Simulation summary

[LAK on r2SCAN geometries] zirconium-doped c-SrTiO3 (Pm-3m) (Zr on 6.25% of Ti sites, 1.0×10²¹ Zr atoms per cm³), non-SOC calculation, ordered array of neutral impurities, host at its undoped r2SCAN lattice constants (remark: not checked against measurements; forms that distort the whole host were lower): number of itinerant carriers in the host bands per dopant = 0.00
[DFT-r2SCAN] W-doped α-Ga2O3 (R-3c) with 3.12% of the Ga sites substituted (1.3×10²¹ cm⁻³), neutral-dopant supercell, cell held at the pristine r2SCAN lattice, point symmetry 3 at the site, spin-orbit coupling omitted (remark: not checked against measurements; one dopant per cell can't show mixed charge states): number of itinerant carriers in the host bands per dopant = 0.00
[TASK on r2SCAN geometries] Ge-doped Zn2SnO4 (P4122), 25% Ge_Sn, 3.1×10²¹ cm⁻³, non-SOC calculation, ordered array of neutral impurities, host at its undoped r2SCAN lattice constants (remark: not checked against measurements): number of itinerant carriers in the host bands per dopant = 0.00
[DFT-r2SCAN] MgZnO2 (Pmc2₁) with Ge replacing 3.12% of the Zn atoms, a dopant density of 6.6×10²⁰ cm⁻³, ordered alloy, charge-neutral dopants repeated periodically, cell at the pristine-host r2SCAN lattice, dopant site symmetry m (Cs), spin-orbit omitted (remark: not checked against measurements; another form is close in energy, and other methods may prefer it; one dopant per cell can't show mixed charge states): number of itinerant carriers in the host bands per dopant = 0.00
[DFT-r2SCAN] rutile GeO2:Ti (P42/mnm) with Ti_Ge on 2.08% of Ge sites, 7.5×10²⁰ cm⁻³, non-SOC calculation, ordered array of neutral impurities, host at its undoped r2SCAN lattice constants (remark: not checked against measurements): number of itinerant carriers in the host bands per dopant = 0.00
[TASK on r2SCAN+rVV10 geometries] 2H-MoTe2 (P63/mmc) substitutionally doped with selenium to 2.6×10²⁰ cm⁻³ (1% of the tellurium sites), layered bulk, neutral dopants in a periodic supercell, undoped r2SCAN+rVV10 lattice parameters, without SOC (remark: not checked against measurements): number of itinerant carriers in the host bands per dopant = 0.00
[LAK on r2SCAN geometries] crystalline InAs (F-43m) containing 6.25 N_As impurities per hundred As sites (1.1×10²¹ cm⁻³), ordered neutral dopants, r2SCAN+rVV10 lattice parameters of the pristine host, spin-orbit coupling neglected (remark: not checked against measurements): number of itinerant carriers in the host bands per dopant = 0.00
[r2SCAN on r2SCAN+rVV10 geometries] 2H-MoSe2 (P63/mmc) substitutionally doped with tellurium to 6.7×10²⁰ cm⁻³ (2.08% of the selenium sites), layered bulk, neutral dopants in a periodic supercell, undoped r2SCAN+rVV10 lattice parameters, without SOC (remark: not checked against measurements): number of itinerant carriers in the host bands per dopant = 0.00